1. IrCl on O-precovered Ir(111) (9.7 O/nm²), supercell area of 1.03 nm²: rev-vdW-DF2 (remark: the layer rearranges into a higher form than its reference, and a lower one may exist; the search may have missed a lower arrangement of the layer) q_Bader(ads) 0.79 e, adsorption-induced work function change -0.18 eV, highest harmonic wavenumber of the adsorbate 384 cm^-1